Formula	Symmetry	Theory	Result
Sc2HfCu	P4/mmm	r²SCAN	Fermi-level DOS projected onto Sc 3d orbitals (per eV per Sc atom) 0.88; Fermi-level DOS projected onto Hf 5d orbitals (per eV per Hf atom) 1.25; Fermi-level DOS projected onto Cu 3d orbitals (per eV per Cu atom) 0.066
LiScPu2S4	P2/m	r²SCAN	Fermi-level DOS projected onto Sc 3d orbitals (per eV per Sc atom) 0.22; Fermi-level DOS projected onto Pu 6d orbitals (per eV per Pu atom) 0.089; Fermi-level DOS projected onto Pu 5f orbitals (per eV per Pu atom) 0.87; Fermi-level DOS projected onto S 3p orbitals (per eV per S atom) 0.031